First-principles data

1. O interstitial in amorphous In-Ga-Zn-O (In:Ga:Zn = 5:1:6), at a site where it rests at charge 0 as a peroxide ion, with O bonded to In at 2.20 Å, In at 2.28 Å, In at 2.55 Å, and O bonded to In at 2.23 Å, In at 2.28 Å, Zn at 2.40 Å: HISS (remark: a learned potential made the glass; not checked against measurements, and a related check on crystals missed; a single hole may be bound too weakly; one site in one model; includes a lasting rearrangement of the glass) E_CBM - E(−1/−2) 2.11 eV, E(−1/−2) - E_VBM 0.99 eV
2. N on O's site in amorphous InGaZnO4, at an O site originally bonded to Ga at 2.02 Å, In at 2.11 Å, In at 2.16 Å, In at 2.29 Å: r²SCAN (remark: a learned potential made the glass; not checked against measurements, and a related check on crystals missed; a single hole may be bound too weakly; one site in one model) E_CBM - E(0/−1) 0.85 eV, acceptor ionization energy (0/−1) 0.69 eV
3. oxygen interstitial defect in a-In-Ga-O, In/Ga = 1/1, at a site where it rests at charge 0 as a peroxide ion, with O bonded to Ga at 1.96 Å, Ga at 2.01 Å, and O bonded to Ga at 1.89 Å: DD-PBE0 (remark: a learned potential made the glass; not checked against measurements, and a related check on crystals missed; one site in one model) E_CBM - E(0/−2) 1.32 eV, E(0/−2) - E_VBM 2.20 eV
4. a-InGaZnO (In:Ga:Zn = 1:3:2) with one O atom replaced by F, at an O site originally bonded to Ga at 1.84 Å, Zn at 1.88 Å, In at 2.22 Å: r²SCAN (remark: a learned potential made the glass; not checked against measurements; one site in one model) E_CBM - E(+1/−1) -0.63 eV
5. interstitial O in amorphous In-Zn oxide (In:Zn = 1:2), at a site where it rests at charge 0 as a peroxide ion, with O bonded to Zn at 2.05 Å, Zn at 2.05 Å, Zn at 2.09 Å, and O bonded to Zn at 2.04 Å, In at 2.19 Å: HISS (remark: a learned potential made the glass; not checked against measurements, and a related check on crystals missed; one site in one model) E_CBM - E(0/−2) 0.98 eV, E(0/−2) - E_VBM 1.92 eV
6. a-InGaZnO (In:Ga:Zn = 1:1:4) with one O atom replaced by Cl, mean over sites: r²SCAN (remark: a learned potential made the glass; not checked against measurements; some of its traps are shallow in r2SCAN, and may ionise in a larger cell) E_CBM - E(+1/−1) -0.88 eV
7. a-InGaZnO (In:Ga:Zn = 2:2:1) with one O atom replaced by N, at an O site originally bonded to Ga at 1.86 Å, In at 2.09 Å, In at 2.23 Å: HSE06 (relaxed in HSE06) (remark: a learned potential made the glass; not checked against measurements, and a related check on crystals missed; the RPA puts such levels lower in energy; one site in one model; includes a lasting rearrangement of the glass) E_CBM - E(+1/−1) 0.96 eV
8. O interstitial in amorphous In-Ga-Zn-O (In:Ga:Zn = 1:3:6), at a site where it rests at charge 0 as a peroxide ion, with O bonded to Ga at 1.95 Å, Zn at 2.00 Å, Zn at 2.23 Å, and O bonded to In at 2.31 Å, In at 2.36 Å: HISS (remark: a learned potential made the glass; not checked against measurements, and a related check on crystals missed; a single hole may be bound too weakly; one site in one model) E_CBM - E(0/−1) 1.08 eV, acceptor ionization energy (0/−1) 2.42 eV
9. a-InGaZnO (In:Ga:Zn = 3:2:1) with one O atom replaced by Cl, at an O site originally bonded to Ga at 1.86 Å, Ga at 1.95 Å, In at 2.15 Å: r²SCAN (remark: a learned potential made the glass; not checked against measurements; one site in one model; includes a lasting rearrangement of the glass; in a larger cell the conduction band may take its electrons) E_CBM - E(+1/−1) -1.35 eV
10. oxygen interstitial defect in a-Ga-Zn-O, Ga/Zn = 1/2, at a site where it rests at charge 0 as a peroxide ion, with O bonded to Ga at 1.90 Å, Zn at 2.08 Å, and O bonded to Zn at 1.92 Å, Zn at 1.98 Å: HSE06 (relaxed in HSE06) (remark: a learned potential made the glass; not checked against measurements, and a related check on crystals missed; one site in one model; a lower form of another sort isn't counted) E_CBM - E(0/−1) 0.53 eV, E_CBM - E(−1/−2) 1.61 eV, acceptor ionization energy (0/−1) 2.06 eV, E(−1/−2) - E_VBM 0.98 eV
11. interstitial O₂ in amorphous InGaZnO_x (In:Ga:Zn = 2:1:2), at a site beside a void where it rests at charge 0 as a triplet O2 molecule, with O bonded to Zn at 2.45 Å, and O bonded to no metal: HSE06 (relaxed in HSE06) (remark: a learned potential made the glass; not checked against measurements, and a related check on crystals missed; one site in one model; includes a lasting rearrangement of the glass) E_CBM - E(0/−2) 0.48 eV, E_CBM - E(0/−1) 0.69 eV
12. substrate-free 1L h-BN with one adsorbed C atom: rev-vdW-DF2 (remark: the conduction band edge is a weakly bound state; such values missed their lab check) donor ionization energy (+1/0) 4.24 eV, E_CBM - E(0/−1) 1.84 eV, E_CBM - E(−1/−2) -0.32 eV
13. amorphous indium zinc oxide (1:3 In:Zn) with one O replaced by N, at an O site originally bonded to In at 2.08 Å, In at 2.11 Å, Zn at 2.15 Å, In at 2.35 Å: HISS (remark: a learned potential made the glass; not checked against measurements, and a related check on crystals missed; a single hole may be bound too weakly; one site in one model) donor ionization energy (+1/0) 0.08 eV, E_CBM - E(0/−1) 0.61 eV, E(+1/0) - E_VBM 2.94 eV, acceptor ionization energy (0/−1) 2.41 eV
14. oxygen vacancy in 10:1:1 amorphous In-Ga-Zn oxide (In:Ga:Zn cation ratio), 177-atom sample no. 5: DD-PBE0 (remark: a learned potential made the glass; not checked against measurements) (+2/0) charge transition level below the conduction band minimum, between the most stable site of each charge state -0.10 eV
15. amorphous indium zinc oxide (2:1 In:Zn) with one O replaced by N, at an O site originally bonded to In at 2.09 Å, In at 2.22 Å, In at 2.25 Å, Zn at 2.47 Å: r²SCAN (remark: a learned potential made the glass; not checked against measurements, and a related check on crystals missed; the RPA puts such levels lower in energy; one site in one model; includes a lasting rearrangement of the glass) E_CBM - E(+1/−1) -0.15 eV
16. amorphous gallium zinc oxide (5:1 Ga:Zn) with one O replaced by N, at an O site originally bonded to Ga at 1.87 Å, Ga at 1.93 Å, Ga at 1.95 Å: DD-PBE0 (remark: a learned potential made the glass; not checked against measurements, and a related check on crystals missed; a single hole may be bound too weakly; one site in one model) donor ionization energy (+1/0) 2.02 eV, E_CBM - E(0/−1) 1.91 eV, E(+1/0) - E_VBM 2.64 eV, acceptor ionization energy (0/−1) 2.75 eV